p(2×2) asymmetric-dimer reconstruction of clean Si(100), Si atom (in Cl2Si; bonded to 2 Cl, and to 2 Si of the surface) of the adsorbed product of the step SiCl3* → SiCl2* + Cl* (earlier: Si2Cl6 dissociates at its bond to SiCl3; SiCl3 = trichlorosilyl), θ = 0.85 nm⁻² | PBEsol ΔSCF on r2SCAN+rVV10 geometries (remark: its lab check passed, but had no case like this; the product may have lower forms) | binding energy Eb of the silicon 2p3/2 level with respect to the vacuum level of the surface without adsorbates (calibrated to one measured line): 106.12 eV | Si 2p3/2 relative binding energy (substrate line set to zero): 1.78 eV